DFT results

interstitial O near the interface of SiO2 on the polar faces of 4H-SiC (model 3), 0.3 Å into the 4H-SiC from interface 1, the Si face, (0001), of 4H-SiC against SiO2, bonded to 2 Si at charge 0, bonded to 2 Si at charge -2
functional: r²SCAN
remark: one site in one model; a metastable level in HSE06; the defect moves or rebonds away from this site; its depth differs with its charge; the same calculation in HSE06 missed its lab check
(0/-1) charge transition level above the VBM of 4H-SiC: 1.23 eV